layered hexagonal Al₀.₆₇Sc₀.₃₃N co-doped with 8.33 cat% Zn and 8.33 cat% Ti, held flat, fully relaxed Al₂₄Sc₁₆Ti₄Zn₄N₄₈ supercell, one special quasi-random structure by r2SCAN+rVV10 -> ECN of Al 4.4, mean bond length at Al sites 1.971 Å, ECN of Sc 4.8, mean bond length at Sc sites 2.116 Å, ECN of Ti 4.7, mean bond length at Ti sites 1.998 Å
AlN in the NaCl (B1) structure containing 8.33% beryllium and 8.33% zirconium on the metal sites, fully relaxed Al₄₀Be₄Zr₄N₄₈ supercell, one special quasi-random structure by r2SCAN+rVV10 -> ECN of Al 5.9, mean bond length at Al sites 2.029 Å, ECN of Zr 5.8, mean bond length at Zr sites 2.139 Å, ECN of Be 3.2, mean bond length at Be sites 1.780 Å